Simulation summary

Within DFT-PBEsol, InAgCs2Br5Cl (space group I4mm) is found to have a calculated density of 4.830 g/cc, a ⟨d_NN⟩ of 2.880 angstrom, a lattice parameter a of 7.712 angstrom, a lattice constant c of 10.68 angstrom, a Cl–neighbour distance averaged over the 2 closest atoms of 2.598 angstrom and a Br–neighbour distance averaged over the 2 closest atoms of 2.731 angstrom.
Within DFT-PBE, Tl2ZnI2Cl2 (space group P21) is found to have a calculated density of 5.066 g/cc, a ⟨d_NN⟩ of 2.659 angstrom, a lattice parameter a of 7.295 angstrom, a cell length b of 8.033 angstrom, a lattice constant c of 9.533 angstrom and a conventional-cell β of 110.4 °.